DFT results

1. ZrTaC2 [C2/m], (010) surface, 4.8 Å film: BLYP calculated VBM–CBM gap 0.00 eV
2. Ba2 F6 Pb1 [Immm]: PET-MAD-S 1.6 (machine-learned potential) volume 19.0 Å^3/atom